{"formula": "PtS2", "sg": "Fd-3m", "case": "(001) surface, 12.5 Å film", "xc": "HSE06", "ionization energy [eV]": 6.09}
{"formula": "TiGeTe4", "sg": "Cmc21", "case": "sheet, 2 layers", "xc": "HSE06+D3(BJ)", "ionization energy [eV]": 4.90}